DFT results

hybrid DFT (HSE06) gives MgSnP₂ (P-4m2) a calculated E_gap of 1.43 eV.
Boltzmann equation in PET-OMat, on a structure that the potential relaxed and DFT didn't predicts that CaNi₂V₂O₈ (I4₁cd) (temperature: 300) has a wave-like tunneling fraction of κL at room temperature from the Boltzmann transport equation with a machine learning potential of 35.05 %, a relative weight of the four-phonon channel in the scattering of phonons that carry heat, from MLIP-based Boltzmann transport at room temperature of 11.7 %, a thermal-conductivity-weighted median phonon mean free path at room temperature from the BTE with a machine-learning interatomic potential of 22.0 nm, an aa component of the lattice thermal conductivity tensor at room temperature (phonon Boltzmann equation, ML interatomic potential) of 1.89 W m-1 K-1, a phononic thermal conductivity κph parallel to the crystallographic b axis at room temperature from the BTE with a machine learning potential (MLP) of 1.89 W m-1 K-1 and a κL along c at room temperature (MLIP-BTE) of 1.73 W m-1 K-1.
DFT (r2SCAN) predicts that Ti₇Si₄N₁₃ (R-3m) has a lowest plasma energy Ep over electric-field directions of 0.02 eV, a second-largest principal plasma energy ħω_p as a fraction of the largest of 1, a solar absorptance of a flat surface of 48 %, a light transmittance τv of a layer of thickness 200 nm under daylight illumination of 10 %, a negative of the ratio of the real to the imaginary part of the permittivity at 555 nm of 0.00 and a R at 555 nm of 7 %.
r2SCAN+rVV10 gives Mg₆Nb₂Cd (P4/nmm) (NSP calculation) a formation energy per atom of 0.04 eV atom⁻¹.